First-principles data

Task: estimate the HSE06 result for tetragonal UNa3F8 [I4/mmm, no. 139].
Answer: calculated E_g^dir 3.35 eV

Task: estimate the r2SCAN result for orthorhombic Zr2B3 [Cmcm, no. 63].
Answer: color coordinate L* 75, a* 0.00, CIE b* 1 and chroma (C*_ab) 1